First-principles data

Within r2SCAN, a neutral vacancy on the In sublattice in a sheet of indium monotelluride (36-atom cell) is found to have a total spin moment m$_{s}$ of the cell of 1 μB and a maximum local spin moment of 0.029 μB. Within r2SCAN, Sb-site Si in lithium thioantimonite (R$\bar{3}$) (1 in 4) is found to have a total spin moment m$_{s}$ of the cell of 1 μB and a maximum local spin moment of 0.266 μB. A neutral vacancy on the Rh sublattice in rhodium trifluoride (Fd$\bar{3}$m) (32-atom cell) was studied in r2SCAN+D3(BJ), where its total spin moment m$_{s}$ of the cell equals 3 μB and its maximum local spin moment equals 0.593 μB. Hg-site Bi in stannite Cu$_{2}$HgSiTe$_{4}$ (I$\bar{4}$2m) (1 in 5) was studied in r2SCAN, where its total spin moment m$_{s}$ of the cell equals 1 μB and its maximum local spin moment equals 0.269 μB. Cu-site Co in Cu$_{2}$CrGaO$_{4}$ (C2/m) (1 in 8) was studied in PBEsol, where its total spin moment m$_{s}$ of the cell equals 2 μB and its maximum local spin moment equals 2.440 μB. Na-site Pb in NaBeAs (P6$_{3}$/mmc) (1 in 8) was studied in mBJ (remark: doubtful), where its total spin moment m$_{s}$ of the cell equals 0.469 μB and its maximum local spin moment equals 0.119 μB. Within r2SCAN+rVV10, a neutral interstitial Li atom in Rb$_{2}$RhF$_{6}$ (P$\bar{3}$m1) (27-atom cell) is found to have a total spin moment m$_{s}$ of the cell of 2 μB and a maximum local spin moment of 0.637 μB. H substituting for O (site 5 of 5) in Y2Si2O7 (P21/m) (1 in 28) was studied in AK13, where its total spin moment m$_{s}$ of the cell equals 0.999 μB and its maximum local spin moment equals 0.175 μB.